At the HSE06 level, oxygen vacancy with incorporated nitrogen near the interface between amorphous HfO₂ and the amorphous In₂O₃ beneath it (0.0 Å from interface 1 on the amorphous HfO₂ side) (remark: one site in one model) shows a total spin magnetisation in charge state +2 of 1 Bohr magnetons, a nearest-neighbor distance of the N atom, to O, charge state +2 of 1.342 Å, a net atomic charge on the N atom from IAO population analysis, charge state +2 of -0.30 e and a peak single-atom spin from Hirshfeld population analysis, on N, in the +2 charge state of 0.55 Bohr magnetons.